Compound & Space group & Case & Method & Remark & Orientationally averaged effective hole mass (harmonic average) [mₑ] \\
\hline
ordered Mg$_{0.2}$Cd$_{0.8}$S$_{0.8}$Te$_{0.2}$ & No. 119 & - & WC & - & 0.569 \\
antimony telluride & No. 166 & two-dimensional (2D) nanosheet, 2-layer & LDA & - & 0.113 \\
lithium bismuthate & No. 148 & - & vdW-DF-cx & - & 3.266 \\
ordered Na$_{1.25}$Li$_{0.75}$O & No. 215 & - & LDA (VWN) & doubtful & 1.466 \\